Calculated properties

amorphous form of InGaZnO4, O atom (bonded to 1 In, 1 Ga and 1 Zn; 3.67 Å from the defect) at interstitial H (charge -1; as a hydroxyl; nearest metals Ga at 2.5 Å, Ga at 2.7 Å, In at 2.8 Å, Ga at 3.2 Å and Zn at 3.2 Å) by DFT (r2SCAN) (remark: not checked against measurements; a learned potential made the glass; it may ionize in a larger cell; metals trap two of the electrons, and in HSE06 such forms are almost never as stable as charge +1; includes a lasting rearrangement of the glass; without the cell's charged background, about 0.2 eV higher per unit of positive charge; with the core hole its sign may differ) => O 1s binding energy shift in the initial-state approximation, relative to the O mean in the pristine film -0.07 eV, initial-state O 1s core-level shift (CLS) from the same atom's binding energy in the pristine structure 0.10 eV